Calculated properties

CdSbO2F (space group P2_1/m, monoclinic)
functional: HSE06+D3
cell volume per atom: 15.6 Å³/atom

CoPt4Zn (space group P4/mmm, tetragonal)
functional: PBEsol
cell volume per atom: 14.0 Å³/atom